Computed values

- tetragonal As2Co6La in P4/mmm, no. 123: DFT-PBEsol volume 14.0 Å³/atom